Calculated properties

[N12] InAl6P4As3 in R3m, neutral P vacancy (site 1 of 4), 42-atom cell (remark: doubtful): net spin magnetic moment per cell = 0.377 Bohr magnetons, largest on-site spin moment = 0.018 Bohr magnetons